| formula | space group | system | functional | density of states within about 0.4 eV of the Fermi level [states/eV per atom] |
|---|---|---|---|---|
| Y15ScSi16 | Fmm2, No. 42 | - | r2SCAN | 0.492 |
| SrCoRuGe2 | I-4m2, No. 119 | neutral missing Ge atom (v_Ge), calculated in a cell of 25 atoms | r2SCAN | 0.543 |
| Ba2Pt3PdZn4 | P-4m2, No. 115 | neutral missing Zn atom (v_Zn) (site 3 of 3), calculated in a cell of 30 atoms | r2SCAN | 0.284 |
| Pd3Au2In2 | R-3m | Zn substituting for Au, 1 in 8 | r2SCAN | 0.327 |
| Sr8Sn6SiGe | Fmm2, No. 42 | - | LDA | 0.436 |
| Ge3Si7C2 | P3m1 | neutral Ge-on-Si antisite (site 1 of 7), 36-atom cell | r2SCAN+D3(BJ) | 0.093 |
| 6R-TaS2 | R3m | Nb substituting for Ta (site 2 of 2), 1 in 8 | HSE06+D3(BJ) | 0.406 |
| ZnGa5O8 | I-4m2, No. 119 | neutral H in an interstitial position (H_i), calculated in a cell of 28 atoms | HSE03 | 0.042 |